First-principles data

Formula	Space group	Case	Theory	Remark	Lattice thermal conductivity (LTC) at T = 200 K [W m-1 K-1]	Lattice thermal conductivity (LTC) at T = 400 K [W m-1 K-1]	Lattice thermal conductivity (LTC) at T = 600 K [W m-1 K-1]
4H-carborundum	-	Cd_C, 4H crystal, h site of the C sublattice, uncharged defects, spin 2S = 2, n_def = 1×10²⁰ cm⁻³, mean over all directions	HSE06 (partly with r²SCAN force constants) + T-matrix and Boltzmann transport	the same calculation in r2SCAN missed its lab check; leaves out scattering by the defect's spin or reorientation; from a small supercell, whose images affect the defect strongly	171	101	77.2
cubic indium(III) phosphide	F-43m	W_In, charge 0, 1 unpaired e⁻, defect conc. 1E20/cm³	r²SCAN + T-matrix and Boltzmann transport	this method missed its lab check; leaves out scattering by the defect's spin or reorientation; sensitive to a small gap between the defect's levels	44.4	24.4	16.4